First-principles data

Q: What does DFT (PBE) give for the (010) facet of Zn₂MgO₃ (Imm2) (4.9 Å film)?
A: The surface energy γ is 0.93 J m⁻².